Simulation summary

β-ZrF4(100) carrying one extra ZrF4 formula unit, ligand transfer F* + Sn(acac)2 → acac* + SnF(acac), which hands acac to the added Zr atom (originally bonded to 6 F), lateral cell area of 1.54 nm² | HSE06-D3(BJ)//r²SCAN+rVV10 (remark: not checked against measurements; the product has a lower form) | reaction energy (from the separated reactants to the separated products) -0.21 eV
reaction W(C6H6)* → W(cyclo[CCHCHCHCHCH])* + H* on W(110) | optB88-vdW//rev-vdW-DF2 (remark: this method puts whole depositions too far uphill; an adsorbate's ring lies on the surface, and has nearly left its metal) | reaction energy (each species adsorbed separately) -0.53 eV